compound, space group, functional, result
C4H12Cu2F4N2O4, C2/c, r²SCAN+rVV10, Cu quadrupolar coupling magnitude 106 MHz; highest nuclear quadrupole resonance frequency of copper 52.9 MHz
Na2ThSnTe4, P2/m, r²SCAN+rVV10, density-of-states mass of conduction electrons 1.2 m₀; conduction-band effective DOS at 300 K 3.1e+19 cm^-3; energy distance from the lowest conduction band to the next 0.60 eV; hole effective mass 0.67 m₀; density-of-states mass m_d* for holes 2.1 m₀; valence band effective density of states N_v at 300 K 7.6e+19 cm^-3
Sc4Ni2CuAg, R-3m, r²SCAN, 3d-projected local density of states at the Fermi level per eV per scandium atom 0.73; 3d-projected local density of states at the Fermi level per eV per nickel atom 0.48; 3d-projected local density of states at the Fermi level per eV per copper atom 0.12; 4d-projected local density of states at the Fermi level per eV per silver atom 0.084
Ba3Al2P4, Pnma, r²SCAN+rVV10, electron effective mass along [100] 0.64 m₀; effective electron mass in the b direction 1.2 m₀; electron effective mass along the c axis 2.6 m₀
Ti6PtZn, Pm-3, r²SCAN, Fermi-level density of states 1.04 per eV per atom
lithium tetramolybdate, P-1, r²SCAN shifted to the HSE06 gap, photon energy at which the direct absorption coefficient reaches 1 μm⁻¹ 4.25 eV; calculated offset of the absorption onset above the band gap 0.63 eV; photon energy at which the direct absorption coefficient reaches 10 μm⁻¹ 4.61 eV; direct contribution to the absorption coefficient at 589 nm 0.00 per μm; photovoltaic efficiency limit of a 0.5 μm film from direct optical transitions 0.1 %
NaFe2(SO3)2(OH)·H2O, P-1, r²SCAN+U+rVV10, mean Bader basin volume V_Bader of Na 9.1 Å^3; mean Bader basin volume V_Bader of Fe 9.7 Å^3; mean Bader basin volume V_Bader of H 1.8 Å^3; mean Bader basin volume V_Bader of S 14.0 Å^3; mean Bader basin volume V_Bader of O 14.7 Å^3
GaPSe2S2, P1, r²SCAN+rVV10 shifted to the HSE06 gap, n(589 nm) at 34° from c 2.57; index of refraction at 589 nm along a principal axis tilted 44° from a 2.65; index of refraction at 589 nm along a principal axis tilted 47° from a 2.68